DFT results

Calculations on KRbIn2As2O (Cm) with r2SCANh yield a volume of 26.7 Å³/atom.

Calculations on AgCuZnGeTe4 (I-4) (+1.5% biaxial strain in the (001) plane) with HSE12s yield a volume of 29.6 Å³/atom.

Calculations on Se4O9 (R-3) (-2% biaxial strain in the (0001) plane) with rVV10 yield a volume of 12.6 Å³/atom.

With PET-OMAD-S (machine-learned potential), we obtain for Ti4CP2N (P-3m1) a volume of 12.0 Å³/atom.

With DFT (r2SCAN), we obtain for LaScSbTe (R3m) a volume of 29.9 Å³/atom.

With DFT (r2SCAN), we obtain for In2BC2 (I4/mmm) a volume of 13.5 Å³/atom.

Calculations on PtCu2Al (I-4m2) with EAM (force field) yield a volume of 13.1 Å³/atom.

Calculations on Li4ZnN2 (R-3m) with SevenNet-0 (machine-learned potential) yield a volume of 10.5 Å³/atom.